Calculated properties

Q: What does PBEsol on HSE06 geometries give for Li on Al's site next to interstitial H in wurtzite AlN (P63mc) (charge +1, spin 1, about Cs symmetry, nucleus: N with 3 Al at 1.85 to 1.86 Å and 1 Li at 1.90 Å, 3.37 Å from the atom with the most spin) (remark: the ground state is unsure)?
A: The ¹⁴N Fermi contact hyperfine constant is 2.14 MHz, the ¹⁴N anisotropic hyperfine constant b (A∥ = a + 2b) is 2.79 MHz, the ¹⁴N quadrupole coupling constant e²qQ/h is 0.59 MHz and the spin density integrated over the atom's Voronoi cell is 0.147 electrons.

Q: What does r²SCAN+rVV10 give for the etch step *Ti + *OH + HF(g) → *Ti-F + H2O(g) (HF turning OH into H2O) on hydroxylated anatase TiO2(001), with 4.7 terminal OH per nm² (1.28 nm² cell) (remark: not checked against measurements)?
A: The energy of adsorption before the reaction step (negative if bound) is -0.75 eV, the most favorable ΔEr among the sites examined, with reactants and products both at infinite separation is -0.47 eV and the energy of the adsorbed products relative to the separated reactants, before desorption is -0.45 eV.

Task: estimate the r2SCAN result for an O atom (bonded to 1 In and 3 Zn; 3.56 Å from the defect) at interstitial H (charge -1; as a hydroxyl; nearest metals Zn at 2.5 Å, Zn at 2.7 Å, In at 2.8 Å, Zn at 2.8 Å and In at 3.1 Å) in amorphous oxide of In and Zn in the atomic ratio 1:2 (remark: such values missed their lab check; a learned potential made the glass; it may ionize in a larger cell; metals trap two of the electrons, and in HSE06 such forms are almost never as stable as charge +1; includes a lasting rearrangement of the glass; the sign means little, as η is near 1).
Answer: ¹⁷O quadrupolar coupling constant C_Q -2.88 MHz and EFG tensor asymmetry 0.92

Task: estimate the HSE06 result for the Fe_Y defect in bixbyite yttria (charge -2, spin 3/2, on the Y site with 6 O at a mean 2.28 Å, about C1 symmetry, nucleus: O with 4 Y at 2.22 to 2.29 Å, 3.72 Å from the atom with the most spin).
Answer: ¹⁷O isotropic hyperfine coupling constant 3.73 MHz, A_dip(¹⁷O) (A∥ = A_iso + 2A_dip) 0.68 MHz, spin density integrated over the atom's Voronoi cell -0.045 electrons, net s-electron spin within the atom's projector augmented-wave sphere -0.001 electrons and site-projected net spin of p character (PAW sphere) -0.011 electrons

Q: What does rev-vdW-DF2 give for the reaction SiHCl3* → SiHCl2* + Cl* on Si-terminated CoSi2(111) precovered with 2.7 Me-amd per nm² (1.49 nm² cell, Me-amd: N,N'-dimethylacetamidinate) (remark: this method missed its lab check on clean surfaces' barriers; the layer has a lower arrangement that the search missed; the barrier may be too low, as DFT didn't follow the whole path)?
A: The activation barrier relative to the adsorbed reactant is 0.80 eV and the Ea,app (from the gas-phase reactant) is 0.38 eV.

Q: What does RPBE give for a regular Si-O bond near the interface of monoclinic HfO2(001) on amorphous SiO2 (0.6 Å into the amorphous SiO2 from interface 1, total charge 0, reaction: Si-O + NH3 → Si-NH2 + H-O) (remark: one path at one site in one model; the bonds that change differ from those named; not checked against measurements)?
A: The initial-state energy, EIS, with the lone neutral site and NH3 in the gas phase as the energy zero is 0.34 eV and the energy of the reaction-path end point relative to the neutral site and NH3 at infinite separation is 0.63 eV.

Task: estimate the DD-PBE0 on HSE06 geometries result for Os on Hf's site in monoclinic HfO2 (P21/c) (charge -1, spin 1/2, about C1 symmetry).
Answer: summed spin population Σρ(Hf) 0.01 electrons, summed spin population Σρ(O) 0.17 electrons and summed spin population Σρ(Os) 0.81 electrons

Q: What does r²SCAN+rVV10 give for layered hexagonal (held flat) ZnO with Ga on 8.33% of the cation sites and compensating vacancies on 4.17% of the cation sites (stress-free, one quasi-random Zn42Ga4O48 cell)?
A: The a lattice parameter is 3.408 angstrom and the lattice constant c is 4.421 angstrom.

Task: estimate the PBEsol result for an adsorbed Ru monomer on Au(111) stretched biaxially by 1.5% (remark: the same calculation in r2SCAN+rVV10 missed its lab check on metal adatoms).
Answer: adsorption energy relative to the free atom (negative = bound) -3.829 eV

Q: What does transition-state theory with Eckart tunneling on PW6B95-D3(BJ)//ωB97X-D3(BJ) give for the gas-phase ligand exchange Hf(N(CH3)2)4 + SiH2Cl2 → Hf(N(CH3)2)3Cl + SiH2ClN(CH3)2 (remark: not checked against measurements; a far lower saddle may exist; overstated, as the saddle lies below the reactants)?
A: The log10 k at 100 °C (high-pressure limit, k in cm³ molecule⁻¹ s⁻¹) is -10.5, the log10 k at 200 °C (high-pressure limit, k in cm³ molecule⁻¹ s⁻¹) is -11.7, the log10 k at 300 °C (high-pressure limit, k in cm³ molecule⁻¹ s⁻¹) is -12.5 and the log10 k at 400 °C (high-pressure limit, k in cm³ molecule⁻¹ s⁻¹) is -13.0.

Q: What does HSE06-D3(BJ)//r²SCAN+rVV10 give for the etch step F2(g) → F (on a further Ge and a further Ge) + F (on the site's neighbour Ge), with the surface's Ge-Ge parted (the first reaction of F2 near the Ge-Ge back bond of (*Ge)2(*GeH)GeF) on dimerized Ge(100)-(2×1) with one terminal Ge-H bond per dimer atom (simulation cell of 1.28 nm²) (remark: not checked against measurements)?
A: The reaction energy from separated reactants to product is -4.39 eV.

Task: estimate the r²SCAN+rVV10//rev-vdW-DF2 result for the reaction Ti(N(CH3)2)4* → Ti(CH3NCH2)(N(CH3)2)3* + H* on Si-terminated C54-TiSi2(111) precovered with 8.8 Cl per nm² (1.82 nm² cell) (remark: the same calculation in rev-vdW-DF2 missed its lab check on clean surfaces' barriers; the layer has a lower arrangement that the search missed; the surface itself rearranges; the layer rearranges into a higher form than its reference, and a lower one may exist; may include a further rebuilding of the surface; the clean surface was searched harder than the layer; it binds differently on the clean surface).
Answer: difference in gas-referenced transition-state energy between the covered and clean surfaces (covered − clean) 1.29 eV

Task: estimate the r2SCAN result for diamond (Fd-3m) with 0.781% of the C atoms replaced by Al (1.4×10²¹ cm⁻³) (periodic dopants in the neutral charge state, lattice vectors of the r2SCAN-relaxed undoped host, spin-orbit effects omitted) (remark: not checked against measurements; its carriers are neither clearly free nor bound).
Answer: magnetic moment per dopant atom 0.79 μB, Al magnetic moment 0.07 μB and spin moment on the atoms adjacent to Al 0.23 μB

Task: estimate the r²SCAN-D4//ωB97X-D3(BJ) result for the product complex of the gas-phase protolysis Pt(CH3)3Cp + HBr → Pt(CH3)3Br + CpH (singlet spin state) (remark: not checked against measurements).
Answer: H_rel (298 K, separated reactants as zero) -55.1 kJ/mol

Q: What does r2SCAN give for an In atom (bonded to 5 O; 3.59 Å from the defect) at an O vacancy (charge +2; the missing O was bonded to 2 In and 2 Ga; nearest metals Ga at 1.7 Å, Ga at 2.2 Å, In at 2.5 Å, In at 2.9 Å and Ga at 3.1 Å) in amorphous In-Ga oxide (In:Ga = 1:5) (remark: such values missed their lab check, which had only other elements; a learned potential made the glass; includes a lasting rearrangement of the glass)?
A: The C_Q(¹¹⁵In) is 214 MHz and the EFG tensor asymmetry is 0.37.

Q: What does HISS give for the Pt_C defect in C (carbon) (Fd-3m) (spin-polarized, total moment 0 μB at charge state 0 and 1 μB at charge state -1, not the lowest-energy structure but a metastable one at charge state -1) (remark: the spin is unsure; such values missed their lab check)?
A: The emission bandwidth at 0 K for electron capture by a center of charge 0 is 0.18 eV and the emission linewidth at 0 K for hole capture by the -1 charge state is 0.20 eV.

Q: What does LAK on r²SCAN geometries give for an O atom (bonded to 2 In and 2 Zn; 2.42 Å from the defect) at an O vacancy with one H 2.7 Å away (charge -1; as H on metal; the missing O was bonded to 1 In, 1 Ga and 1 Zn; the metals nearest to the vacant site are In at 1.3 Å, Ga at 1.6 Å, Zn at 2.7 Å, In at 3.1 Å and Ga at 3.4 Å) in amorphous InGaZnO4 (cooled at 270 K/ps) (remark: such values missed their lab check; a learned potential made the glass; metals trap two of the electrons, and in HSE06 such forms are almost never as stable as charge +1)?
A: The ¹⁷O quadrupolar coupling constant C_Q is 1.79 MHz.

Task: estimate the r2SCAN result for an O atom (bonded to 2 In and 2 Ga; 2.80 Å from the defect) at an O vacancy (charge +2; the missing O was bonded to 2 In and 1 Ga; nearest metals Ga at 2.0 Å, In at 2.1 Å, In at 2.5 Å, In at 3.0 Å and In at 3.2 Å) in amorphous In-Ga oxide (In:Ga = 1:2) (remark: such values missed their lab check; a learned potential made the glass).
Answer: ¹⁷O quadrupolar coupling constant C_Q -2.38 MHz and EFG tensor asymmetry 0.77

Q: What does r²SCAN with semicore states give for an O atom (bonded to 4 Zn at 1.92 to 2.11 Å) in amorphous oxide of In and Zn in the atomic ratio 1:5 (defect-free, melt-quenched sample 5) (remark: such values missed their lab check; a learned potential made the glass)?
A: The ¹⁷O quadrupolar coupling constant C_Q is -2.34 MHz.

Task: estimate the r²SCAN with semicore states result for an O atom (bonded to 1 In, 1 Ga and 2 Zn at 1.89 to 2.20 Å) in amorphous In-Ga-Zn oxide (In:Ga:Zn = 2:1:3) (defect-free, quenched sample 5) (remark: such values missed their lab check; a learned potential made the glass).
Answer: ¹⁷O quadrupolar coupling constant C_Q 3.38 MHz

Q: What does ωB97M-V//ωB97X-D3(BJ) give for the GaF3·CH3CH(CH3)OH adduct preceding gas-phase protolysis to Ga(CH3CH(CH3)O)F2 and HF (singlet spin state) (remark: not checked against measurements)?
A: The H_rel (298 K, separated reactants as zero) is -134.3 kJ/mol.

Q: What does r²SCAN+rVV10//rev-vdW-DF2 give for the reaction hfac* → CF3C(O)CC(CF3)O* + H* on Ir(100) (hfac: hexafluoroacetylacetonate) (remark: the same calculation in rev-vdW-DF2 missed its lab check)?
A: The activation barrier relative to the adsorbed reactant is 0.73 eV.

Task: estimate the optB86b-vdW result for a stack of two α-In2Se3-type Ga2Te3 quintuple layers in the AbBcA BaCcB configuration with their tetrahedrally coordinated sides at the outer surfaces (atomic planes listed from the bottom, A/B/C for anions and a/b/c for cations) (remark: not checked against measurements; rough, as the gap is nearly or fully closed; a layer's own planes slip at some shifts, so it may keep its form only by symmetry).
Answer: valence-band maximum (VBM) vs. vacuum above the slab -4.447 eV and E_CBM w.r.t. the vacuum above the top surface -4.469 eV

Task: estimate the ωB97M-V//r²SCAN+rVV10 result for the etch step (*N)2SiF2 + HF(g) + H2O(g) → (*N)SiF3 + *NH + H2O(g) (HF breaking the Si-N back bond, with H2O as the proton's relay; once the site has reacted with 1 HF; the site also has a dative bond to *NH2) on β-Si3N4(0001) terminated with 6.0 NH2/nm² and 6.0 NH/nm² (surface area of 1.50 nm² per cell) (remark: not checked against measurements; a proton is already shared or passed in the adsorbed state).
Answer: total adsorption energy of both molecules before reaction, negative if bound -1.23 eV

Task: estimate the r²SCAN+rVV10 result for a single Ta adatom on a WS2 monolayer (remark: the adatom is metastable, as it's lower once it enters or rearranges the surface).
Answer: closest S separation at the energetically most favourable adsorption site 2.39 angstrom, adsorption height at the most stable site, measured from the clean surface's topmost atom 1.53 angstrom, Bader partial charge at the energetically preferred site 0.92 e and unsigned Hirshfeld spin moment of the adatom in its ground-state adsorption site 2.85 μB

Task: estimate the RPBE//rev-vdW-DF2 result for O3 adsorbed on Rh(111) with a precoverage of 9.9 CO nm⁻² (in-plane cell area 1.01 nm²) (remark: the same calculation in rev-vdW-DF2 missed its lab check on clean surfaces; it may split as it lands).
Answer: adsorption energy (negative values indicate binding) -0.68 eV

Q: What does DD-PBE0 on HSE06 geometries give for O_i–Cl_O in alpha-aluminum oxide (charge 0, spin 1/2, about C1 symmetry, nucleus: O with 3 Al at 1.81 to 1.98 Å and 1 O at 1.86 Å, part of the defect, 1.86 Å from the atom with the most spin) (remark: this charge is never the stable one)?
A: The ¹⁷O isotropic hyperfine coupling constant is -74.9 MHz, the A_dip(¹⁷O) (A∥ = A_iso + 2A_dip) is -82.7 MHz, the eQV_zz/h at the ¹⁷O nucleus is -5.60 MHz and the spin density integrated over the atom's Voronoi cell is 0.462 electrons.

Q: What does r²SCAN-D4//ωB97X-D3(BJ) give for an intermediate of the gas-phase ligand exchange Ni(C2H5)Cl + Zn(C2H5)2 → Ni(C2H5)2 + Zn(C2H5)Cl (singlet, with both the old and the new bonds) (remark: not checked against measurements)?
A: The H_rel (298 K, separated reactants as zero) is -146.8 kJ/mol.

Task: estimate the LDA on r²SCAN+rVV10 geometries result for a free-standing (010) film of 6 cation layers cut from non-polar orthorhombic (Pbcn) ZrO2 (indexed on a 5.0 × 5.6 × 5.2 Å cell, with 2 H2O taken up on each face per 26 Å² cell) (remark: not checked against measurements; the Pbcn crystal isn't quite a minimum; it may have no barrier to the lower form; only metastable).
Answer: E − E_ref (ref.: bulk monoclinic P21/c with isolated H2O at 0 K) 91.3 meV per cation

Q: What does r²SCAN+rVV10//rev-vdW-DF2 give for the reaction Co(acac)3* → Co(CH3C(O)CHC(CH2)O)(acac)2* + H* on Co/Si-terminated CoSi(100) precovered with 1.9 N(CH3)2 per nm² (1.56 nm² cell, acac: acetylacetonate) (remark: the same calculation in rev-vdW-DF2 missed its lab check on clean surfaces' barriers; the energy of spin polarization is rev-vdW-DF2's; the slab's lower magnetic state isn't used)?
A: The activation barrier relative to the adsorbed reactant is 0.70 eV and the difference in gas-referenced transition-state energy between the covered and clean surfaces (covered − clean) is 0.98 eV.

Q: What does harmonic transition-state theory on RPBE//rev-vdW-DF2 give for the reaction H2* → 2 H* on Ru(0001) precovered with 1.9 hfac per nm² (1.59 nm² cell, hfac: hexafluoroacetylacetonate)?
A: The log10 of the forward rate constant in s⁻¹ at 200 °C is 13.0, the log10 of the forward rate constant in s⁻¹ at 300 °C is 13.1, the log10 of the forward rate constant in s⁻¹ at 400 °C is 13.1, the 300 °C reverse rate constant per site at unit coverages, log10(k/s⁻¹) is 4.8 and the decadic logarithm of the reactive sticking coefficient at 300 °C in the absence of blocking by the layer is -0.3.

Task: estimate the G0W0@ωB97X-D3(BJ)//ωB97X-D3(BJ) result for gaseous MoH(CO)4 (name: tetracarbonylhydridomolybdenum) (remark: not checked against measurements).
Answer: electron binding energy of occupied level 7, numbered downward from the highest with degenerate levels taken together 14.4 eV, electron binding energy of occupied level 8, numbered downward from the highest with degenerate levels taken together 15.5 eV, electron binding energy of occupied level 9, numbered downward from the highest with degenerate levels taken together 15.7 eV, electron binding energy of occupied level 10, numbered downward from the highest with degenerate levels taken together 16.0 eV, electron binding energy of occupied level 11, numbered downward from the highest with degenerate levels taken together 18.7 eV and electron binding energy of occupied level 12, numbered downward from the highest with degenerate levels taken together 19.1 eV